Calculated properties

[DFT (r2SCAN)] Fe2OSeI2 in P4mm: D(E) averaged from about 0.2 eV below to about 0.2 eV above EF = 0.603 states/eV per atom, near-EF spin polarization = 47.95 %, highest spin moment of any atom = 2.899 μ_B
[DFT-PBEsol] Ag in Fm-3m: D(E) averaged from about 0.2 eV below to about 0.2 eV above EF = 0.263 states/eV per atom, ⟨vF⟩ = 14.21 10⁵ m/s, Voigt–Reuss–Hill shear modulus = 34.89 GPa, isotropic Young's modulus in the Voigt–Reuss–Hill (VRH) scheme = 95.31 GPa, C11 = 143.2 GPa, C12 = 106.2 GPa; vs observed: shear modulus 28 GPa (approximate), Young's modulus 83 GPa (fcc), C11 124 GPa (single crystal, 300 K), C12 89.7 GPa (single crystal, 293 K, isothermal)
[DFT-PBE] Hf2CuAl in P3m1, in the Ti2CuAl lattice: D(E) averaged from about 0.2 eV below to about 0.2 eV above EF = 0.573 states/eV per atom, ⟨vF⟩ = 3.179 10⁵ m/s, direction-averaged Drude plasma frequency = 3.552 eV, ωp (basal plane) = 4.010 eV, ħω_p,c = 2.387 eV, direction-averaged ρλ = 16.58 10⁻¹⁶ Ω m²
[DFT-PBE] Mn4S2TeSe in P-6m2 (remark: not the ground state): D(E) averaged from about 0.2 eV below to about 0.2 eV above EF = 0.755 states/eV per atom, near-EF spin polarization = -0.02 %, highest spin moment of any atom = 3.564 μ_B
[DFT (LDA)] FeCdSb2S2 in Pm: D(E) averaged from about 0.2 eV below to about 0.2 eV above EF = 0.629 states/eV per atom
[DFT-PBE] RuRhAl2 in P4/mmm, +2% uniaxial strain along [110], other dimensions held: D(E) averaged from about 0.2 eV below to about 0.2 eV above EF = 0.454 states/eV per atom, ⟨vF⟩ = 4.972 10⁵ m/s, ΔE vs. the undeformed cell = 5.716 meV per atom, uniaxial stress (tension positive) = 6.584 GPa
[DFT-PBEsol] In2GaTe2Se in P3m1: D(E) averaged from about 0.2 eV below to about 0.2 eV above EF = 0.389 states/eV per atom
[vdW-DF-cx] InNi2Sb in P-6m2: D(E) averaged from about 0.2 eV below to about 0.2 eV above EF = 0.542 states/eV per atom, ⟨vF⟩ = 6.219 10⁵ m/s
[DFT-PBE] TaMoCo6 in P4/mmm, at 5 GPa: D(E) averaged from about 0.2 eV below to about 0.2 eV above EF = 0.920 states/eV per atom
[DFT (LDA)] NbNiSi in F-43m: D(E) averaged from about 0.2 eV below to about 0.2 eV above EF = 0.927 states/eV per atom, ⟨vF⟩ = 3.137 10⁵ m/s
[DFT (r2SCAN)] CsCl-type ruthenium monosilicide in Pm-3m, under +1.2% shear between [001] and [110] (remark: doubtful): D(E) averaged from about 0.2 eV below to about 0.2 eV above EF = 0.106 states/eV per atom
[DFT-PBE] SnSi4Ge5 in R3m, ε_biax = -0.75% in the (0001) plane: D(E) averaged from about 0.2 eV below to about 0.2 eV above EF = 0.064 states/eV per atom
[DFT-PBE] PdCo2NiO4 in P2/m, -0.75% biaxial strain in the (100) plane (remark: doubtful): D(E) averaged from about 0.2 eV below to about 0.2 eV above EF = 0.279 states/eV per atom
[DFT-PBE] AgInSn in F-43m: D(E) averaged from about 0.2 eV below to about 0.2 eV above EF = 0.327 states/eV per atom, ⟨vF⟩ = 9.308 10⁵ m/s, C11 = 43.26 GPa, C12 = 44.04 GPa, C44 = -1.34 GPa
[DFT-PBE] β-nickel monoaluminide, uniaxial [001] strain of -2.4%: D(E) averaged from about 0.2 eV below to about 0.2 eV above EF = 0.422 states/eV per atom, ⟨vF⟩ = 7.289 10⁵ m/s, uniaxial stress (tension positive) = -2.207 GPa
[DFT (LDA)] SnGe in I-4m2, (110) in-plane biaxial strain of +1%, no out-of-plane cell relaxation: D(E) averaged from about 0.2 eV below to about 0.2 eV above EF = 0.421 states/eV per atom, ⟨vF⟩ = 12.74 10⁵ m/s, ΔE vs. the undeformed cell = 2.252 meV per atom, average in-plane stress (tensile positive) = 1.529 GPa